* 4H-carborundum (P6_3mc, no. 186), Be–S defect pair (Be_Si–S_C), 4H polytype, charge +1, spin 1/2, on the hexagonal site of Si and the quasi-cubic site of C, about C1 symmetry, nucleus: Si with 4 C at 1.87 to 1.89 Å, 1.87 Å from the atom with the most spin, the higher in isotropic coupling's size of 2 such: PBEsol on HSE06 geometries (remark: the isotropic part lacks core polarization) A_iso(²⁹Si) 13.2 MHz, A_dip(²⁹Si) (A∥ = A_iso + 2A_dip) -0.64 MHz